abstraction reaction RuCl2(CO)3 + H → RuCl(CO)3 + HCl in the gas phase by CCSD(T)//ωB97X-D3(BJ) (remark: the same calculation in ωB97M-V missed its lab check on activation energies; its basis overbinds saddles with such heavy atoms, so the barrier is probably too low) → activation enthalpy at 298 K relative to the separated reactants on the doublet surface -104.6 kJ mol⁻¹